Simulation summary

According to HSE06 ΔSCF on r2SCAN+rVV10 geometries, a C atom (in C16H41HfN4; bonded to 2 H, N and C; one of 8 alike) of reacted Hf(NEt2)4 (turned into C16H41HfN4 (with H from the slab, on O)) on silanol-terminated SiO₂ (α-cristobalite, (101) face) with 4.9 single ≡Si–OH sites per nm² (adsorbed at a surface density of 0.61 × 10¹⁴ per cm²) (remark: not checked against measurements; other products may be lower) has a core-level C 1s binding-energy shift (relative to C bonded to 2 H, N and C in gaseous Hf(NEt2)4) of -0.20 eV.